{"formula": "SnZnSbP", "sg": "No. 9", "xc": "r2SCAN+rVV10 shifted to the HSE06 gap", "refractive index at long wavelengths": 3.61, "electronic permittivity": 13.0, "refractive index at 589 nm": 4.52, "birefringence at long wavelengths": 0.311, "birefringence at 589 nm": 0.459, "onset of direct absorption at 1 per μm [eV]": 1.11}
{"formula": "PdSbO₄", "sg": "No. 109", "xc": "DFT (r2SCAN)", "bulk modulus [GPa]": 195}
{"formula": "Nb₃AlB₄ (niobium aluminum boride)", "sg": "No. 47", "xc": "DFT (r2SCAN)", "interband ε2 (3 eV)": 17, "interband ε2 (5 eV)": 10}
{"formula": "intermetallic AgZn₂", "sg": "No. 12", "xc": "DFT (r2SCAN)", "elastic constant (C11) [GPa]": 164, "elastic constant (C12) [GPa]": 72.8, "elastic constant (C13) [GPa]": 81.6, "elastic constant (C22) [GPa]": 149, "elastic constant (C23) [GPa]": 80.6, "elastic constant (C33) [GPa]": 135}